Computed values

non-crystalline Si3N4 with 4.3 surface NH2 and 4.3 surface NH per square nanometer, RuO4 adsorbed on a full inhibitor layer of acetic acid (bound by AcOH + NH2* → C2H3O2* + NH3; 4.3 per nm²), less one molecule per cell,, 1.16 nm² cell
functional: transition-state theory on optB88-vdW//r2SCAN+rVV10
remark: not checked against measurements; one patch of a glass that a learned potential made; the slab has a lower form; with estimated vibrations
Arrhenius activation energy E_a,des for desorption of the intact molecule, T = 250 °C: 0.64 eV
150 °C rate constant for desorption as the intact molecule, as log10(k/s⁻¹): 7.8
250 °C rate constant for desorption as the intact molecule, as log10(k/s⁻¹): 9.3
350 °C rate constant for desorption as the intact molecule, as log10(k/s⁻¹): 10.2

methylated amorphous SiO2 (a model of SiOCH), with 2.8 Si-CH3 and 1.4 OH per nm², tris(acetylacetonato)ruthenium adsorbed on a full inhibitor layer of bis(dimethylamino)dimethylsilane (bound by SiMe2(NMe2)2 + H* → SiC4H12N* + C2H7N; 0.7 per nm²), 1.45 nm² cell
functional: transition-state theory on optB88-vdW//r2SCAN+rVV10
remark: not checked against measurements; crowded by its periodic images; one patch of a glass that a learned potential made; the slab may have a lower form; with estimated vibrations
Arrhenius activation energy E_a,des for desorption of the intact molecule, T = 250 °C: 1.32 eV
150 °C rate constant for desorption as the intact molecule, as log10(k/s⁻¹): 3.6
250 °C rate constant for desorption as the intact molecule, as log10(k/s⁻¹): 6.6
350 °C rate constant for desorption as the intact molecule, as log10(k/s⁻¹): 8.6

amorphous HfO2 with 6.7 OH per nm², bis(cyclopentadienyl)ruthenium adsorbed, 1.19 nm² cell
functional: transition-state theory on optB88-vdW//r2SCAN+rVV10
remark: not checked against measurements; one patch of a glass that a learned potential made
Arrhenius activation energy E_a,des for desorption of the intact molecule, T = 250 °C: 1.02 eV
150 °C rate constant for desorption as the intact molecule, as log10(k/s⁻¹): 4.1
250 °C rate constant for desorption as the intact molecule, as log10(k/s⁻¹): 6.5
350 °C rate constant for desorption as the intact molecule, as log10(k/s⁻¹): 8.0
450 °C rate constant for desorption as the intact molecule, as log10(k/s⁻¹): 9.1

bare TiN(100) surface, bis(ethylbenzene)molybdenum adsorbed on a full inhibitor layer of bis(dimethylamino)dimethylsilane (bound by SiMe2(NMe2)2 → SiC4H12N* + C2H6N*; 1.1 per nm²), less one molecule per cell,, 1.78 nm² cell
functional: transition-state theory on optB88-vdW//r2SCAN+rVV10
remark: not checked against measurements; a structure isn't fully relaxed; with estimated vibrations
Arrhenius activation energy E_a,des for desorption of the intact molecule, T = 250 °C: 1.03 eV
150 °C rate constant for desorption as the intact molecule, as log10(k/s⁻¹): 6.5
250 °C rate constant for desorption as the intact molecule, as log10(k/s⁻¹): 8.8
350 °C rate constant for desorption as the intact molecule, as log10(k/s⁻¹): 10.4

bare (0001) face of ruthenium, tris(tert-butoxy)(hydroxy)silane adsorbed, 1.01 nm² cell
functional: transition-state theory on optB88-vdW//r2SCAN+rVV10
remark: not checked against measurements; crowded by its periodic images
Arrhenius activation energy E_a,des for desorption of the intact molecule, T = 250 °C: 1.66 eV
150 °C rate constant for desorption as the intact molecule, as log10(k/s⁻¹): -1.5
250 °C rate constant for desorption as the intact molecule, as log10(k/s⁻¹): 2.3
350 °C rate constant for desorption as the intact molecule, as log10(k/s⁻¹): 4.8
450 °C rate constant for desorption as the intact molecule, as log10(k/s⁻¹): 6.7

a-Al2O3 (7.2 OH/nm²), bis(cyclopentadienyl)dihydridomolybdenum adsorbed on a full inhibitor layer of (dimethylamino)trimethylsilane (bound by SiMe3(NMe2) + H* → SiC3H9* + C2H7N; 2.7 per nm²), 1.11 nm² cell
functional: transition-state theory on rev-vdW-DF2//r2SCAN+rVV10
remark: not checked against measurements; one patch of a glass that a learned potential made; the slab has a lower form; with estimated vibrations
Arrhenius activation energy E_a,des for desorption of the intact molecule, T = 250 °C: 0.48 eV
150 °C rate constant for desorption as the intact molecule, as log10(k/s⁻¹): 11.3
250 °C rate constant for desorption as the intact molecule, as log10(k/s⁻¹): 12.5

bare (110) face of molybdenum, Mo(CO)6 adsorbed on a full inhibitor layer of (dimethylamino)trimethylsilane (bound by SiMe3(NMe2) → SiC5H14N* + ½ H2; 2.0 per nm²), less one molecule per cell,, 1.54 nm² cell
functional: transition-state theory on optB88-vdW//r2SCAN+rVV10
remark: not checked against measurements; the adsorbed molecule has taken so much charge that it has all but reacted; with estimated vibrations
Arrhenius activation energy E_a,des for desorption of the intact molecule, T = 250 °C: 5.13 eV
150 °C rate constant for desorption as the intact molecule, as log10(k/s⁻¹): -40.6
250 °C rate constant for desorption as the intact molecule, as log10(k/s⁻¹): -28.9
350 °C rate constant for desorption as the intact molecule, as log10(k/s⁻¹): -21.0

a-TiO2 (4.1 OH/nm²), Mo(CO)6 adsorbed, 1.46 nm² cell
functional: transition-state theory on rev-vdW-DF2//r2SCAN+rVV10
remark: not checked against measurements; one patch of a glass that a learned potential made
Arrhenius activation energy E_a,des for desorption of the intact molecule, T = 250 °C: 0.42 eV
150 °C rate constant for desorption as the intact molecule, as log10(k/s⁻¹): 11.8
250 °C rate constant for desorption as the intact molecule, as log10(k/s⁻¹): 12.8

bare (111) face of copper, butylsilane adsorbed, 0.88 nm² cell
functional: transition-state theory on rev-vdW-DF2//r2SCAN+rVV10
remark: this method missed its lab check on desorption
Arrhenius activation energy E_a,des for desorption of the intact molecule, T = 250 °C: 0.53 eV
150 °C rate constant for desorption as the intact molecule, as log10(k/s⁻¹): 11.6
250 °C rate constant for desorption as the intact molecule, as log10(k/s⁻¹): 12.9